First-principles data

Within SCAN, Be2 Mg1 P2 (P3̄m1) is found to have an energy of formation of -0.6 eV per atom.

Al1 La1 Sr1 (P6₃/mmc) was studied in r²SCAN, where its energy of formation equals -0.1 eV per atom.

Within r2SCAN+U, Rh2O3 (Pbca) (no spin) is found to have an energy of formation of -1.0 eV per atom. Experimentally, Rh2O3 (phase not stated) has a formation enthalpy of -383 kJ/mol (298 K).

Co7Pt (Fm-3m) was studied in r²SCAN, where its largest atomic moment equals 2.04 μB, its magnetisation equals 1.74 T, its size of the spin polarisation at Fermi level equals 68 % and its lead of parallel spins over the best other order equals 126 meV per magnetic atom.

Mg2 O4 Ru1 (Imma) was studied in r²SCAN, where its largest atomic moment equals 1.16 μB, its magnetisation equals 0.00 T and its lead of parallel spins over the best other order equals -15.3 meV per magnetic atom.

Within r2SCAN+rVV10, the (100) surface of NbMn2 (I4/mmm) is found to have a surface energy of 2.4 J/m².

Within r2SCAN+rVV10, Au2 O5 Pb1 (P1̄) is found to have a net moment of 0.0 μB per atom.

Within r²SCAN, the (1 1 1) face of Co3 Mo1 N4 (P4̄3m) is found to have a surface energy of 1.4 J/m².

NbAuSn2 (Pmma) was studied in r²SCAN, where its energy of formation equals 0.1 eV per atom.

Within r2SCAN+rVV10, Ge2 Se7 W1 (C2/m) is found to have a volume of 24 Å³ per atom.

Within r2SCAN+rVV10, Hf1 Mg1 S2 (P6₃/mmc) is found to have an energy of formation of -1.6 eV per atom.

As1 Cs1 Te1 (I4̄) was studied in HSE, where its calculated least direct gap equals 2.10 eV and its calculated band gap with spin-orbit coupling equals 1.82 eV.

Within r²SCAN, N4 Na1 Ta1 W1 (I4̄) is found to have a net moment of 0.0 μB per atom.

As2 C1 Ca5 (Pbam) was studied in r2SCAN+rVV10, where its density equals 2.99 g/cm³, its energy above competing phases equals 50 meV/atom and its cohesive energy equals 4.01 eV/atom.

Cs1 Cu1 F4 (I4/mcm) was studied in r2SCAN+U, where its net moment equals 0.0 μB per atom.

La2PtGe2 (Cmcm) was studied in r²SCAN, where its calculated band gap equals 0.0 eV.

Ni1 O5 Zr2 (P1̄) was studied in r2SCAN+U, where its energy of formation equals -3.1 eV per atom.

Within r²SCAN, the (213̄2) face of Hf1 Ti7 (P6̄m2) is found to have a surface energy of 2.2 J/m².

Ni2ZrSn (Fm-3m) (compare: mixture) was studied in LDA against the same mixture relaxed again, where its energy in LDA above the mixture of its competing phases equals 57 meV per atom.

HgZn2O3 (Cmc21) was studied in r2SCAN+rVV10, where its volume equals 13 Å³ per atom.

Ba1 Co1 In1 O4 (P2₁) was studied in r2SCAN+U, where its energy of formation equals -2.0 eV per atom.

Within r2SCAN+rVV10, Cr2SiBi (P-1) is found to have a largest atomic moment of 3.13 μB, a magnetisation of 0.00 T and a size of the spin polarisation at Fermi level of 0.00 %.

Be2 Mn1 Sb1 (P4/nmm) was studied in r2SCAN+rVV10, where its net moment equals 0.0 μB per atom.

Ba3 O4 (C2/m) was studied in r²SCAN, where its energy of formation equals -2.5 eV per atom.